DFT results

Formula & Space group & Theory & Resistivity from phonons at 300 K (in the basal plane) [μΩ cm] & Resistivity from phonons at 300 K (along c) [μΩ cm] & Electron-phonon coupling constant λ & Electrons' mean free path at 300 K [nm] \\
\hline
TaW$_2$ & P$\bar{3}$m1 & PBEsol & 3.838 & 3.895 & 0.187 & 23.64 \\